hybrid DFT (HSE06) predicts that N-site Cl in cubic boron nitride (remark: a charge may not be stable; the host's gap may be too narrow) has a (-1/0) charge transition level above the VBM of 5.51 eV, a (-1/0) charge transition level below the CBM of 0.28 eV, a (-2/-1) charge transition level above the VBM of 5.56 eV and a (-2/-1) charge transition level below the CBM of 0.23 eV.

DFT (PBEsol) predicts that Y,Ta-codoped polar orthorhombic HfO2 (Pca2₁) with 6.25% Y and 6.25% Ta on the cation sites (fully relaxed, single Hf28Y2Ta2O64 SQS) (remark: not checked against measurements) has a lattice constant a of 5.235 angstrom, a unit-cell parameter b of 5.029 angstrom and a c lattice parameter of 5.053 angstrom.

rev-vdW-DF2//r2SCAN+rVV10 predicts that the reaction O-H* + HfCp2Me2 → O-Hf(C5H5)2Me* + CH4 (HfCp2Me2 = bis(cyclopentadienyl)dimethylhafnium) at a full inhibitor layer of aniline (bound by aniline + OH* → C6H6N* + H2O; 4.2 per nm²), less one molecule per cell, on amorphous HfO2 with 6.7 OH/nm² (A = 1.19 nm² per cell) (remark: not checked against measurements; one patch of a glass that a learned potential made) has an ETS − E(separated reactants) of 1.41 eV, an ETS − EIS, with the adsorbed state as initial state (IS) of 2.08 eV and an ETS(inhibited) − ETS(uninhibited), each at its best site of 1.68 eV.

rev-vdW-DF2 on r2SCAN+rVV10 geometries predicts that the reaction Si-C + HF → Si-F + H-C of one molecule with one Si-C bond in amorphous SiOCN containing 11 atomic percent hydrogen (modeled as Si40O40N18C10H14) (scission of a representative 1.84 Å bond, with 1 O and 3 C around the attacked silicon and 2 H and 2 Si around the leaving carbon, whose other bonds lie 105°, 109° and 114° from it) (remark: the same calculation in r2SCAN+rVV10 missed its lab check on reaction energies; the glass is a bond-switching model) has a product-state energy with the free molecule plus empty glass as the zero of energy (negative = more stable) of -0.64 eV.

one-shot HSE06 on r2SCAN+rVV10 orbitals and geometries gives a vacuum-separated HfO2 (001) slab containing 6 cation planes and constructed from the non-centrosymmetric orthorhombic structure (space group Pca2_1) (P along [001], 1×2 supercell, 2 each of OH⁻ on the (+) polar surface and H⁺ on the (−) polar surface, Hf-site doping with 2 Sm plus 1 O vacancy per 52 Å² supercell, Sm in cation layer 1 counted from the (+) surface) (remark: not checked against measurements; includes a lasting rearrangement of the host; sensitive to the arrangement of H; the k-mesh can miss a band edge; 4f levels left out) an IE (positive polar face) of 6.99 eV, an ionization potential of the negatively polarized surface of 6.23 eV, an Eea (positively polarised face) of 2.10 eV, a P− surface electron affinity of 1.33 eV and a computed electronic band gap (counting any surface states) of 4.9 eV.

DFT (r2SCAN) gives an interfacial Ge dangling bond (O₂Ge back-bonds) at the Ge(001)/GeO2 interface, structural model 2 (1.1 Å into the amorphous GeO2 from interface 1, total charge 0, reaction: Ge• + H2O → Ge-OH + H) (remark: one path at one site in one model; the released atom ends up bonded, not free; an end point may not be fully relaxed; more than one step, with one saddle converged; the path dips below its start; only H's modes are counted; not checked against measurements) a ZPE correction to the forward barrier (H) of -0.252 eV, a zero-point correction to the forward migration or reaction barrier for ²H of -0.178 eV, a zero-point energy correction to the reverse barrier for hydrogen of -0.147 eV, a zero-point energy correction to the reverse barrier for deuterium of -0.104 eV, a ZPE correction to ΔE_rxn with ordinary hydrogen (protium) of -0.105 eV and a reaction ZPE change, products minus reactants, with D of -0.074 eV.

transition-state theory on r2SCAN+rVV10 gives the reaction Si-O + H2 → Si-H + H-O of one molecule with one Si-O bond in FSG dielectric (SiOF) with [F] = 7 at.% (Si36F8O68) (single site selected for low ETS, d(Si–O) = 1.62 Å, θ(Si–O–Si) = 135°, attacked Si bonded to 1 F + 3 O, leaving O to 2 Si) (remark: not checked against measurements; the glass is a bond-switching model; no tunnelling or back reaction) a log10 prefactor (s⁻¹, incl. ZPE term, 900 °C) of 8.8.

r2SCAN + dilute-defect thermodynamics predicts that a La-on-Al antisite in Al-La compound Al2La (space group No. 227) (remark: not checked against measurements) has an E_f,eff (low T, stoichiometric composition) of 2.19 eV.

hybrid DFT (HSE06) gives V_O near the a-Al2O3/a-InGaZn4O7 interface (mixed Ga/In/Zn coordination (1/3/1), 5.0 Å inside a-InGaZn4O7 from interface 2) (remark: one site in one model; a metastable level; the glass itself may hold the carrier; this method missed its lab check; includes rebonding) an energy of the vertical +1 → 0 charge transition level measured from the valence band edge of amorphous InGaZn4O7 of 3.03 eV, a lattice relaxation energy following the vertical +1 → 0 transition of 0.74 eV, an energy of the vertical 0 → +1 charge transition level measured from the valence band edge of amorphous InGaZn4O7 of 1.15 eV, a lattice relaxation energy following the vertical 0 → +1 transition of 1.14 eV and a configuration-coordinate difference ΔQ between the +1 and 0 charge states of 14.9 amu^½ Å.

RPBE on rescaled r2SCAN geometries predicts that a free-standing (110) slab, 2.32 nm thick, of iridium (space group No. 225) (17 monolayers) has a Fermi-level DOS per atom of 1.15 states/(eV atom).

r2SCAN+rVV10 gives the etch step (*Ge)3GeBr + HBr(g) → (*Ge)2GeBr2 + *GeH (HBr breaking the Ge-Ge back bond) on Br-terminated Ge(111) (one Br per surface Ge atom) (simulation cell of 1.25 nm²) (remark: not checked against measurements) an adsorption energy ΔE_ads of the unreacted species (more negative = more strongly bound) of -0.20 eV and a reaction energy from separated reactants to product of 1.97 eV.

ωB97M-V/SMD//B3LYP-D4 predicts that the second transition state in the aqueous cleavage of the Si-H bond of Si(GeH3)3-H (a cluster model of SiGe) by HF2⁻ (3 further explicit waters, etchant at 1 mol/L, associative path; at this point: Si-H breaks and H transfer) has a Wiberg bond index of the Si–H bond to the leaving group of 0.33, an intrinsic atomic orbital (IAO) charge on the Si center of 0.52 e and a charge of the departing H atom in the intrinsic atomic orbital basis of -0.28 e.

DFT (r2SCAN) predicts that an O atom (bonded to 1 Ga and 2 Zn; to 1 Ga and 3 Zn without the defect; 2.93 Å from the defect) at an O vacancy (charge +2; the missing O was bonded to 1 In and 2 Zn; nearest metals Zn at 2.6 Å, Zn at 2.7 Å, In at 3.1 Å, Zn at 3.5 Å and Ga at 3.6 Å) in amorphous InGaZnO4 cooled from the melt at 270 K/ps (remark: not checked against measurements; a learned potential made the glass; includes a lasting rearrangement of the glass; without the cell's charged background, about 0.2 eV higher per unit of positive charge; with the core hole its sign may differ) has an initial-state O 1s binding energy relative to the average for oxygen in the defect-free film of 0.40 eV and a defect-induced initial-state shift in the O 1s binding energy of the same atom of 0.08 eV.

HSE06-D3(BJ) on r2SCAN+rVV10 geometries gives one F atom on ML h-BN (freestanding, no defects) (remark: r2SCAN+rVV10 missed the one such barrier measured; bonds of the sheet break open; the atom probably desorbs more easily than it passes; partly strain, at r2SCAN+rVV10's lattice constant) an activation energy for crossing the sheet from the site where it lands of 5.20 eV.

r2SCAN+rVV10 predicts that β-phase Si3N4(0001) with 6.0 OH and 6.0 NH per square nanometre and Cl2 adsorbed on it (coverage 0.67 × 10¹⁴ cm⁻², molecular state) (remark: the surface is metastable, as it has a lower form) has an adsorption-induced deformation energy of the surface of 0.02 eV, an adsorbate preparation energy of 0.00 eV, an interaction energy of the deformed adsorbate and surface of -0.40 eV, a nonlocal vdW term of the adsorption energy of -0.19 eV, a zero-point vibrational energy difference upon adsorption of 0.02 eV and a largest harmonic wavenumber of the adsorbed species of 529 cm^-1.

HSE06 on r2SCAN geometries gives an In atom (neighbours O at 2.07, 2.14, 2.18 and 2.25 Å; H at 1.83 Å; nearest metal Zn at 2.98 Å; 1.83 Å from the defect) at an O vacancy holding two H (charge +1; as two H on metals; the missing O was bonded to 2 In and 1 Zn; nearest metals Zn at 1.8 Å, In at 2.1 Å, In at 2.2 Å, In at 3.2 Å and In at 3.4 Å) in amorphous indium-zinc oxide (1:1 In:Zn) (remark: a learned potential made the glass; the structure isn't a minimum in HSE06; this method's Ga and In couplings were 30 to 70% too small in two measured radicals; the isotropic part lacks core polarization; this form is never the stable one in HSE06) an isotropic ¹¹⁵In HFCC of 38.0 MHz, a weakest principal hyperfine coupling to the indium-115 nucleus of 30.4 MHz, an intermediate-magnitude principal value of the ¹¹⁵In hyperfine tensor of 31.5 MHz and a largest-magnitude eigenvalue of the In-115 hyperfine matrix of 52.0 MHz.

PBE0-D3(BJ) gives gaseous WCp2H2 a d_min(W-C), central atom to ligand of 2.216 angstrom, a max. W-C bond length (central atom to ligand) of 2.330 angstrom, a d_W-H (central atom-ligand bond) of 1.693 angstrom, an IAO partial charge of the central W atom of 0.70 e and a net atomic charge of the central tungsten atom by Bader partitioning of 1.53 e.

rev-vdW-DF2 gives Si(CH3)2(CHCH2)/Cu(111) a d(C_ads–Cu_surf), shortest of 2.21 angstrom, a d(Si_ads–Cu_surf), shortest of 2.49 angstrom, a C-C bond length of the adsorbed species of 1.38 angstrom and a longest C-Si bond length in the adsorbate of 1.90 angstrom.

DFT (r2SCAN) predicts that vacancy-mediated Mg diffusion in titanium disilicide (space group No. 70) (on the Si sublattice, in a pair with one Si vacancy, cell setting with a < b < c) has a net Bader charge of the Mg atom in the transition state of 1.53 e, a local magnetic moment on Mg in the transition state of 0.0 Bohr magnetons, a defect relaxation volume in the saddle-point configuration of 9.6 Å3, a nearest magnesium-silicon distance at the transition state of 2.60 angstrom and a nearest magnesium-titanium distance at the transition state of 2.66 angstrom.

PBE0-D3(BJ) predicts that gaseous Co(tfac)3 (tfac: trifluoroacetylacetonato) has a d_Co-O (central atom-ligand bond) of 1.873 angstrom, an IAO partial charge of the central Co atom of 1.35 e and a net atomic charge of the central cobalt atom by Bader partitioning of 1.58 e.

rev-vdW-DF2 predicts that the reaction N2* → 2 N* on Al/Ir-terminated IrAl(110) (remark: not checked against measurements) has a reaction energy with each species adsorbed separately of 0.73 eV.

ωB97X-D3(BJ) predicts that gaseous IrS3 (name: iridium trisulfide) has a zero-point energy of 0.123 eV.

r2SCAN on r2SCAN+rVV10 geometries predicts that a C atom (bonded to H, C and S, and to O of the surface) of intact adsorbed thiophene on Ru(0001)-(2×2) with 0.25 ML of O in hcp sites (θ = 0.99 nm⁻²) (remark: partly dissociated, with a bond stretched by over 18%; a bond of the surface opens) has an initial-state Bader charge of C (no core hole) of 0.71 e, a q_Bader(C) with the core hole (hole charge included) of -0.36 e and an adsorbate Bader electron gain in the core-hole state (overstates charge transfer) of 1.28.

RPBE//rev-vdW-DF2 predicts that the reaction Al(CH3)F2* → AlF2* + CH3* on Mo(111) has an activation energy (Ea) relative to the adsorbed reactant state of 0.72 eV and a transition-state level on the energy profile, with the gas-phase reactant as zero of -1.41 eV.